Relaxed structures from a DFT study of interstitial Zn at the Al core of the 30° Shockley partial in AlSb (F-43m)

They can include metastable forms and reference structures, such as a clean host or a free molecule. Learned potentials proposed many of the starting structures, and made any amorphous part.

The defect in the perfect supercell (Al288Sb288Zn, charge +2), relaxed in r2SCAN:
577
Lattice="22.7057 -21.4071 0 22.7057 21.4071 0 0 0 17.4789" pbc="T T T"
Sb 22.709 -18.729 -0.001
Al 25.233 -17.841 -0.001
Sb 17.663 -15.161 -0.001
Sb 25.228 -15.166 -0.001
Al 20.186 -14.27 -0.001
Al 27.75 -14.281 -0.001
Sb 12.616 -11.596 -0.001
Sb 20.184 -11.595 -0.001
Sb 27.742 -11.603 -0.001
Al 15.139 -10.704 -0.001
Al 22.705 -10.704 -0.001
Al 30.266 -10.741 -0.001
Sb 15.138 -8.029 -0.001
Sb 22.703 -8.029 -0.001
Al 32.69 -7.175 0.001
Al 10.094 -7.138 -0.001
Al 17.66 -7.137 -0.001
Al 25.221 -7.133 -0.001
Sb 10.093 -4.463 -0.001
Sb 17.66 -4.461 -0.001
Sb 25.224 -4.459 -0.002
Sb 40.396 -4.449 -0.001
Al 5.052 -3.57 -0.001
Al 12.616 -3.572 -0.001
Al 20.18 -3.568 -0.001
Al 27.738 -3.557 -0.002
Al 35.321 -3.457 0.001
Sb 5.048 -0.894 -0.001
Sb 12.615 -0.896 -0.001
Sb 20.181 -0.893 -0.001
Sb 27.743 -0.886 -0.002
Sb 42.896 -0.884 -0.001
Sb 35.321 -0.81 -0.001
Al 0.013 0.005 -0.001
Al 7.571 -0.006 -0.001
Al 15.137 -0.006 -0.001
Al 22.701 0.001 -0.002
Al 30.259 0.009 -0.002
Al 37.875 0.02 -0.001
Sb 7.568 2.671 -0.001
Sb 15.137 2.672 -0.001
Sb 22.704 2.676 -0.002
Sb 30.272 2.679 -0.002
Sb 37.847 2.688 -0.001
Al 10.09 3.554 -0.001
Al 17.66 3.56 -0.001
Al 25.225 3.57 -0.002
Al 32.792 3.575 -0.002
Al 40.375 3.574 -0.001
Sb 10.087 6.234 -0.001
Sb 17.663 6.239 -0.001
Sb 25.229 6.244 -0.002
Sb 32.798 6.246 -0.002
Al 12.614 7.094 -0.001
Al 20.187 7.128 -0.001
Al 27.752 7.136 -0.002
Al 35.321 7.138 -0.001
Sb 12.615 9.779 -0.001
Sb 20.19 9.806 -0.002
Sb 27.753 9.811 -0.002
Al 15.125 10.663 -0.001
Al 22.715 10.701 -0.001
Al 30.277 10.703 -0.001
Sb 22.712 13.377 -0.001
Sb 30.276 13.378 -0.001
Al 17.695 14.297 -0.001
Al 25.238 14.271 -0.001
Sb 25.233 16.946 -0.001
Al 20.222 17.853 -0.001
Al 21.45 -17.839 2.184
Sb 21.445 -15.164 2.184
Sb 29.013 -15.165 2.184
Al 16.402 -14.269 2.184
Al 23.968 -14.274 2.184
Sb 16.4 -11.595 2.183
Sb 23.965 -11.598 2.184
Sb 31.534 -11.598 2.189
Al 11.355 -10.704 2.184
Al 18.922 -10.703 2.184
Al 26.485 -10.709 2.187
Sb 11.354 -8.029 2.184
Sb 18.921 -8.028 2.184
Sb 26.479 -8.031 2.185
Sb 34.058 -8.03 2.184
Al 13.877 -7.138 2.184
Al 21.442 -7.135 2.184
Al 28.988 -7.127 2.209
Sb 6.31 -4.462 2.184
Sb 13.877 -4.463 2.184
Sb 21.443 -4.46 2.183
Sb 29.009 -4.456 2.179
Sb 36.584 -4.457 2.185
Al 8.833 -3.572 2.184
Al 16.398 -3.571 2.184
Al 23.961 -3.565 2.184
Al 31.523 -3.558 2.22
Al 39.147 -3.557 2.174
Sb 1.266 -0.891 2.184
Sb 8.831 -0.896 2.184
Sb 16.398 -0.895 2.184
Sb 23.963 -0.891 2.184
Sb 31.531 -0.889 2.179
Sb 39.107 -0.888 2.189
Al 3.791 -0.001 2.184
Al 11.354 -0.008 2.184
Al 18.919 -0.003 2.184
Al 26.481 0.006 2.185
Al 34.043 0.021 2.209
Al 41.64 0.004 2.186
Sb 3.787 2.675 2.184
Sb 11.353 2.67 2.184
Sb 18.921 2.674 2.184
Sb 26.487 2.679 2.184
Sb 34.059 2.688 2.185
Sb 41.629 2.677 2.184
Al 6.311 3.563 2.184
Al 13.877 3.554 2.185
Al 21.443 3.565 2.184
Al 29.008 3.571 2.184
Al 36.585 3.575 2.187
Sb 13.878 6.234 2.188
Sb 21.446 6.242 2.184
Sb 29.013 6.245 2.183
Sb 36.584 6.247 2.184
Al 8.832 7.123 2.186
Al 16.4 7.124 2.18
Al 23.969 7.134 2.184
Al 31.535 7.138 2.184
Sb 16.405 9.811 2.182
Sb 23.97 9.81 2.184
Sb 31.537 9.811 2.183
Al 11.358 10.661 2.173
Al 18.933 10.695 2.181
Al 26.494 10.703 2.183
Sb 18.925 13.374 2.182
Sb 26.493 13.378 2.184
Al 21.456 14.274 2.18
Al 29.017 14.27 2.184
Sb 21.454 16.948 2.188
Al 23.981 17.841 2.185
Al 36.63 -7.168 2.266
Sb 22.709 -18.73 4.369
Al 25.233 -17.841 4.369
Sb 17.662 -15.162 4.369
Sb 25.229 -15.165 4.369
Al 20.186 -14.271 4.369
Al 27.751 -14.278 4.37
Sb 12.616 -11.595 4.368
Sb 20.183 -11.596 4.368
Sb 27.749 -11.6 4.369
Al 15.139 -10.704 4.369
Al 22.704 -10.704 4.369
Al 30.268 -10.714 4.377
Sb 15.139 -8.029 4.369
Sb 22.703 -8.029 4.369
Sb 30.274 -8.035 4.37
Al 10.094 -7.138 4.369
Al 17.66 -7.137 4.369
Al 25.22 -7.134 4.372
Al 32.778 -7.112 4.396
Sb 10.093 -4.463 4.369
Sb 17.66 -4.461 4.369
Sb 25.227 -4.459 4.366
Sb 32.784 -4.45 4.39
Sb 40.366 -4.455 4.373
Al 5.052 -3.57 4.369
Al 12.616 -3.572 4.369
Al 20.18 -3.568 4.368
Al 27.744 -3.56 4.372
Al 35.291 -3.556 4.396
Sb 5.048 -0.894 4.369
Sb 12.615 -0.896 4.369
Sb 20.181 -0.893 4.369
Sb 27.746 -0.888 4.368
Sb 35.327 -0.888 4.37
Sb 42.895 -0.888 4.371
Al 0.01 0.003 4.369
Al 7.572 -0.005 4.369
Al 15.137 -0.006 4.369
Al 22.701 0.001 4.369
Al 30.264 0.004 4.372
Al 37.85 0.01 4.377
Sb 7.569 2.672 4.369
Sb 15.138 2.671 4.37
Sb 22.704 2.676 4.369
Sb 30.274 2.677 4.367
Sb 37.846 2.68 4.369
Al 10.092 3.557 4.369
Al 17.659 3.563 4.367
Al 25.225 3.57 4.369
Al 32.794 3.575 4.372
Al 40.372 3.572 4.37
Sb 10.09 6.237 4.371
Sb 17.661 6.243 4.367
Sb 25.229 6.244 4.369
Sb 32.798 6.247 4.369
Al 12.61 7.123 4.368
Al 20.185 7.131 4.368
Al 27.752 7.136 4.368
Al 35.322 7.138 4.369
Sb 12.61 9.81 4.373
Sb 20.186 9.809 4.369
Sb 27.753 9.811 4.369
Al 15.14 10.669 4.372
Al 22.711 10.702 4.368
Al 30.277 10.703 4.369
Sb 15.175 13.353 4.428
Sb 22.707 13.378 4.367
Sb 30.276 13.377 4.369
Al 17.694 14.281 4.372
Al 25.234 14.271 4.367
Sb 25.233 16.946 4.37
Al 20.194 17.847 4.368
Al 21.45 -17.837 6.554
Sb 21.446 -15.163 6.553
Sb 29.011 -15.169 6.554
Al 16.401 -14.269 6.553
Al 23.969 -14.273 6.553
Sb 16.4 -11.595 6.553
Sb 23.966 -11.597 6.553
Sb 31.531 -11.604 6.557
Al 11.355 -10.704 6.554
Al 18.923 -10.704 6.554
Al 26.486 -10.706 6.555
Sb 11.354 -8.03 6.553
Sb 18.922 -8.028 6.554
Sb 26.489 -8.03 6.552
Sb 34.056 -8.035 6.554
Al 13.877 -7.138 6.553
Al 21.443 -7.135 6.555
Al 29.006 -7.133 6.558
Al 36.568 -7.126 6.575
Sb 6.309 -4.462 6.554
Sb 13.877 -4.462 6.553
Sb 21.443 -4.46 6.552
Sb 29.004 -4.46 6.555
Sb 36.588 -4.454 6.555
Al 8.833 -3.572 6.554
Al 16.399 -3.57 6.554
Al 23.963 -3.566 6.552
Al 31.513 -3.551 6.574
Al 39.111 -3.554 6.559
Sb 1.265 -0.892 6.553
Sb 8.831 -0.896 6.553
Sb 16.398 -0.894 6.554
Sb 23.964 -0.891 6.553
Sb 31.533 -0.883 6.555
Sb 39.111 -0.885 6.556
Al 3.79 -0.002 6.553
Al 11.354 -0.007 6.553
Al 18.919 -0.002 6.553
Al 26.483 0.005 6.555
Al 34.055 0.007 6.558
Al 41.637 0.008 6.555
Sb 3.785 2.673 6.553
Sb 11.353 2.671 6.554
Sb 18.921 2.675 6.552
Sb 26.488 2.678 6.553
Sb 34.061 2.678 6.552
Sb 41.632 2.68 6.554
Al 6.308 3.561 6.554
Al 13.874 3.561 6.553
Al 21.443 3.566 6.553
Al 29.009 3.571 6.552
Al 36.584 3.574 6.555
Sb 13.875 6.242 6.553
Sb 21.445 6.243 6.553
Sb 29.014 6.244 6.552
Sb 36.584 6.246 6.553
Al 8.826 7.124 6.555
Al 16.399 7.124 6.554
Al 23.968 7.135 6.553
Al 31.536 7.137 6.554
Sb 16.404 9.804 6.559
Sb 23.969 9.811 6.553
Sb 31.537 9.811 6.554
Al 11.342 10.693 6.559
Al 18.928 10.699 6.553
Al 26.493 10.702 6.553
Sb 18.93 13.376 6.559
Sb 26.492 13.378 6.553
Al 21.455 14.274 6.554
Al 29.016 14.27 6.553
Sb 21.446 16.948 6.553
Al 23.973 17.841 6.553
Sb 22.709 -18.731 8.738
Al 25.232 -17.841 8.738
Sb 17.663 -15.161 8.738
Sb 25.228 -15.166 8.738
Al 20.186 -14.27 8.738
Al 27.75 -14.277 8.738
Sb 12.616 -11.596 8.738
Sb 20.184 -11.595 8.738
Sb 27.748 -11.6 8.738
Al 15.139 -10.704 8.738
Al 22.706 -10.704 8.738
Al 30.265 -10.71 8.738
Sb 15.138 -8.029 8.738
Sb 22.707 -8.029 8.738
Sb 30.27 -8.033 8.738
Al 10.093 -7.138 8.738
Al 17.66 -7.137 8.738
Al 25.227 -7.135 8.738
Al 32.782 -7.133 8.738
Sb 10.093 -4.463 8.738
Sb 17.661 -4.461 8.738
Sb 25.222 -4.461 8.738
Sb 32.797 -4.46 8.737
Sb 40.37 -4.457 8.738
Al 5.049 -3.57 8.738
Al 12.616 -3.572 8.738
Al 20.182 -3.568 8.738
Al 27.736 -3.562 8.738
Al 35.313 -3.554 8.738
Sb 5.048 -0.895 8.738
Sb 12.615 -0.895 8.738
Sb 20.181 -0.892 8.738
Sb 27.748 -0.889 8.738
Sb 35.324 -0.885 8.738
Sb 42.894 -0.889 8.738
Al 0.008 0.002 8.738
Al 7.571 -0.006 8.738
Al 15.136 -0.003 8.738
Al 22.701 0.001 8.738
Al 30.264 0.012 8.738
Al 37.847 0.011 8.738
Sb 7.569 2.671 8.738
Sb 15.136 2.675 8.738
Sb 22.704 2.676 8.738
Sb 30.273 2.682 8.738
Sb 37.847 2.682 8.738
Al 10.091 3.558 8.738
Al 17.659 3.561 8.738
Al 25.225 3.57 8.738
Al 32.797 3.57 8.738
Al 40.371 3.573 8.738
Sb 10.09 6.237 8.738
Sb 17.662 6.239 8.738
Sb 25.228 6.244 8.738
Sb 32.8 6.243 8.738
Al 12.611 7.126 8.738
Al 20.184 7.132 8.738
Al 27.751 7.135 8.738
Al 35.322 7.137 8.738
Sb 12.613 9.806 8.738
Sb 20.186 9.809 8.738
Sb 27.753 9.81 8.738
Al 15.134 10.695 8.738
Al 22.711 10.702 8.738
Al 30.276 10.703 8.738
Sb 15.145 13.374 8.736
Sb 22.711 13.378 8.738
Sb 30.275 13.378 8.738
Al 17.667 14.277 8.738
Al 25.235 14.271 8.738
Sb 25.229 16.946 8.738
Al 20.191 17.846 8.738
Al 21.45 -17.837 10.922
Sb 21.446 -15.163 10.923
Sb 29.011 -15.169 10.922
Al 16.401 -14.269 10.923
Al 23.969 -14.273 10.923
Sb 16.4 -11.595 10.923
Sb 23.967 -11.597 10.923
Sb 31.531 -11.604 10.919
Al 11.355 -10.704 10.923
Al 18.923 -10.703 10.923
Al 26.486 -10.706 10.921
Sb 11.354 -8.029 10.923
Sb 18.922 -8.029 10.922
Sb 26.49 -8.03 10.924
Sb 34.056 -8.035 10.922
Al 13.877 -7.138 10.923
Al 21.442 -7.136 10.921
Al 29.006 -7.133 10.918
Al 36.568 -7.126 10.897
Sb 6.309 -4.462 10.922
Sb 13.877 -4.462 10.923
Sb 21.444 -4.46 10.924
Sb 29.003 -4.459 10.92
Sb 36.588 -4.455 10.922
Al 8.833 -3.572 10.922
Al 16.399 -3.57 10.922
Al 23.963 -3.565 10.924
Al 31.513 -3.551 10.899
Al 39.111 -3.554 10.917
Sb 1.265 -0.892 10.923
Sb 8.831 -0.896 10.923
Sb 16.398 -0.894 10.922
Sb 23.964 -0.891 10.923
Sb 31.533 -0.883 10.92
Sb 39.111 -0.885 10.919
Al 3.79 -0.002 10.923
Al 11.354 -0.007 10.923
Al 18.919 -0.002 10.923
Al 26.483 0.005 10.921
Al 34.055 0.006 10.918
Al 41.637 0.008 10.921
Sb 3.785 2.673 10.923
Sb 11.353 2.671 10.923
Sb 18.921 2.675 10.923
Sb 26.488 2.678 10.923
Sb 34.061 2.678 10.924
Sb 41.632 2.68 10.922
Al 6.308 3.561 10.922
Al 13.874 3.562 10.924
Al 21.442 3.566 10.923
Al 29.009 3.571 10.923
Al 36.584 3.573 10.921
Sb 13.875 6.242 10.923
Sb 21.445 6.243 10.923
Sb 29.013 6.244 10.924
Sb 36.584 6.246 10.923
Al 8.826 7.124 10.921
Al 16.399 7.124 10.922
Al 23.968 7.135 10.923
Al 31.536 7.137 10.921
Sb 16.404 9.804 10.916
Sb 23.969 9.811 10.923
Sb 31.537 9.811 10.922
Al 11.343 10.693 10.917
Al 18.928 10.699 10.922
Al 26.493 10.703 10.923
Sb 18.931 13.377 10.916
Sb 26.491 13.378 10.923
Al 21.456 14.273 10.922
Al 29.016 14.27 10.923
Sb 21.445 16.948 10.923
Al 23.973 17.841 10.924
Sb 15.178 13.351 13.042
Sb 22.709 -18.73 13.107
Al 25.233 -17.841 13.107
Sb 17.662 -15.162 13.108
Sb 25.229 -15.165 13.108
Al 20.186 -14.271 13.107
Al 27.751 -14.278 13.106
Sb 12.616 -11.595 13.108
Sb 20.183 -11.596 13.108
Sb 27.749 -11.6 13.107
Al 15.139 -10.704 13.107
Al 22.704 -10.704 13.107
Al 30.268 -10.714 13.099
Sb 15.138 -8.029 13.108
Sb 22.702 -8.029 13.107
Sb 30.274 -8.035 13.106
Al 10.094 -7.138 13.108
Al 17.66 -7.137 13.107
Al 25.22 -7.134 13.103
Al 32.777 -7.111 13.08
Sb 10.093 -4.463 13.107
Sb 17.66 -4.461 13.108
Sb 25.227 -4.459 13.11
Sb 40.366 -4.455 13.104
Sb 32.783 -4.449 13.085
Al 5.052 -3.57 13.107
Al 12.616 -3.572 13.107
Al 20.18 -3.568 13.108
Al 27.744 -3.559 13.104
Al 35.29 -3.557 13.08
Sb 5.048 -0.894 13.107
Sb 12.615 -0.896 13.107
Sb 20.181 -0.893 13.107
Sb 27.746 -0.888 13.107
Sb 35.327 -0.889 13.107
Sb 42.894 -0.888 13.106
Al 0.01 0.003 13.107
Al 7.572 -0.005 13.108
Al 15.137 -0.006 13.107
Al 22.701 0.001 13.107
Al 30.264 0.004 13.103
Al 37.85 0.01 13.099
Sb 7.569 2.672 13.107
Sb 15.138 2.671 13.106
Sb 22.704 2.676 13.107
Sb 30.274 2.677 13.109
Sb 37.846 2.68 13.107
Al 10.092 3.557 13.107
Al 17.659 3.563 13.109
Al 25.225 3.57 13.107
Al 32.794 3.575 13.103
Al 40.372 3.572 13.106
Sb 10.09 6.237 13.106
Sb 17.661 6.243 13.108
Sb 25.229 6.244 13.107
Sb 32.798 6.247 13.107
Al 12.61 7.123 13.109
Al 20.185 7.131 13.108
Al 27.752 7.136 13.108
Al 35.322 7.138 13.107
Sb 12.61 9.81 13.104
Sb 20.186 9.809 13.107
Sb 27.753 9.811 13.107
Al 15.14 10.667 13.104
Al 22.711 10.702 13.108
Al 30.277 10.703 13.107
Sb 22.707 13.378 13.109
Sb 30.276 13.377 13.107
Al 17.696 14.281 13.103
Al 25.234 14.271 13.109
Sb 25.233 16.946 13.106
Al 20.194 17.847 13.109
Al 36.635 -7.173 15.202
Al 21.449 -17.839 15.292
Sb 21.445 -15.164 15.292
Sb 29.014 -15.165 15.292
Al 16.402 -14.269 15.292
Al 23.968 -14.274 15.292
Sb 16.4 -11.595 15.293
Sb 23.965 -11.598 15.292
Sb 31.534 -11.597 15.287
Al 11.355 -10.704 15.293
Al 18.922 -10.703 15.293
Al 26.485 -10.709 15.289
Sb 11.354 -8.029 15.293
Sb 18.921 -8.028 15.293
Sb 26.478 -8.032 15.291
Sb 34.059 -8.028 15.291
Al 13.877 -7.138 15.293
Al 21.442 -7.135 15.292
Al 28.987 -7.127 15.267
Sb 6.31 -4.462 15.292
Sb 13.877 -4.462 15.293
Sb 21.443 -4.46 15.293
Sb 29.009 -4.456 15.297
Sb 36.582 -4.46 15.291
Al 8.833 -3.572 15.292
Al 16.398 -3.571 15.293
Al 23.961 -3.565 15.292
Al 31.522 -3.558 15.254
Al 39.146 -3.558 15.304
Sb 1.266 -0.891 15.292
Sb 8.831 -0.896 15.293
Sb 16.398 -0.894 15.292
Sb 23.963 -0.891 15.292
Sb 31.531 -0.889 15.297
Sb 39.106 -0.889 15.287
Al 3.791 -0.001 15.292
Al 11.354 -0.008 15.293
Al 18.919 -0.003 15.292
Al 26.48 0.006 15.291
Al 34.043 0.021 15.268
Al 41.64 0.003 15.29
Sb 3.787 2.675 15.292
Sb 11.353 2.67 15.292
Sb 18.921 2.674 15.292
Sb 26.487 2.679 15.292
Sb 34.059 2.689 15.291
Sb 41.629 2.676 15.292
Al 6.311 3.563 15.292
Al 13.877 3.554 15.291
Al 21.443 3.565 15.292
Al 29.008 3.571 15.291
Al 36.585 3.575 15.289
Sb 13.878 6.235 15.289
Sb 21.446 6.242 15.292
Sb 29.013 6.245 15.292
Sb 36.584 6.247 15.292
Al 8.832 7.123 15.29
Al 16.4 7.124 15.296
Al 23.969 7.134 15.292
Al 31.535 7.138 15.292
Sb 16.405 9.81 15.295
Sb 23.97 9.81 15.292
Sb 31.537 9.811 15.293
Al 11.358 10.661 15.305
Al 18.933 10.695 15.295
Al 26.494 10.703 15.292
Sb 18.925 13.374 15.295
Sb 26.493 13.378 15.292
Al 21.457 14.273 15.296
Al 29.017 14.27 15.292
Sb 21.454 16.947 15.289
Al 23.981 17.841 15.291
Sb 30.196 -8.056 17.477
Zn 35.308 -6.24 17.463
Sb 32.797 -4.462 17.475
Sb 15.137 13.38 17.476
